{"formula": "Ta5Pd2", "sg": "I4/mmm", "case": "+1.6% biaxial strain in the (001) plane", "xc": "PBEsol", "V/N [Å³/atom]": 17.0}
{"formula": "HfZr2Pt3Sn3", "sg": "Amm2, No. 38", "xc": "PBEsol", "formation energy from the elements [eV per atom]": -0.83}
{"formula": "Sr2CaB2O6", "sg": "C2/m, No. 12", "xc": "PBEsol", "formation energy from the elements [eV per atom]": -2.94}
{"formula": "MgCdSSe", "sg": "P3m1, No. 156", "case": "-1% isotropic strain within the (0001) plane", "xc": "PET-OMAD-S (machine-learned potential)", "Tr(κL)/3 at 300 K [W/m-K]": 7.410, "lattice thermal conductivity perpendicular to the c axis at 300 K [W/m-K]": 7.964, "c-axis lattice thermal conductivity at 300 K [W/m-K]": 6.300, "mean κ_lat of the monoisotopic crystal at T = 300 K [W/m-K]": 7.618}
{"formula": "ZrNiSi", "sg": "P63mc", "xc": "r²SCAN", "formation energy from the elements [eV per atom]": -0.90}
{"formula": "Mg2SnZn2Te5", "sg": "Imm2, No. 44", "case": "at the lattice parameters of Cd2SnZn2Te5", "xc": "r²SCAN", "static relative permittivity": 11.4}
{"formula": "La3CuSnSe7", "sg": "P63, No. 173", "case": "+2.4% isotropic strain within the (0001) plane", "xc": "PBEsol", "frequency of the lowest Γ-point optical mode (negative values denote imaginary frequencies) [cm^-1]": 44.34, "orientationally averaged electronic relative permittivity εr,∞": 9.644, "zero-frequency electronic refractive index (directional average)": 3.105}
{"formula": "Ba2IrZnN", "sg": "P4/mmm, No. 123", "case": "under uniaxial strain of +2% in the [110] direction", "xc": "N12", "V/N [Å³/atom]": 24.9}
{"formula": "MgCdO2", "sg": "R3m, No. 160", "case": "external pressure of 8 GPa", "xc": "PBEsol", "remark": "doubtful", "static relative permittivity": 8.0}
{"formula": "V2TiMoS8", "sg": "Pmm2, No. 25", "xc": "LAK", "computed electronic band gap [eV]": 0.00}
{"formula": "Sc2HfInC", "sg": "P4/mmm", "xc": "PBEsol", "frequency of the lowest Γ-point optical mode (negative values denote imaginary frequencies) [cm^-1]": 123.4, "phonon-limited basal-plane resistivity at 300 K [μΩ cm]": 27.08, "phonon-limited resistivity along the c axis at 300 K [μΩ cm]": 20.89, "λ": 0.194, "electron mean free path λ (300 K) [nm]": 8.890}
{"formula": "Ge2S3Se", "sg": "Pm, No. 6", "xc": "OFR2", "computed electronic band gap [eV]": 0.30}